reaction Mo(CH2CHCH2)Cp(CO)* → Mo(CH2CHCH2)(Cp)* + CO* on Mo(110)
functional: r2SCAN+rVV10//rev-vdW-DF2
remark: the same calculation in rev-vdW-DF2 missed its lab check
forward barrier E_a,fwd, referenced to the adsorbed reactant: 0.79 eV

CCHCHCCHC* fragmentation step giving CCHCHC* + CHC* on an Ru(0001) slab
functional: optB88-vdW//rev-vdW-DF2
remark: the same calculation in rev-vdW-DF2 missed its lab check
forward barrier E_a,fwd, referenced to the adsorbed reactant: 1.16 eV

decomposition of surface-bound CH3OH to surface-bound CH3O and hydrogen adatom on Rh(211)
functional: optB88-vdW//rev-vdW-DF2
remark: the same calculation in rev-vdW-DF2 missed its lab check
forward barrier E_a,fwd, referenced to the adsorbed reactant: 0.58 eV
energy of the activated complex relative to the reactant in the gas phase: -0.28 eV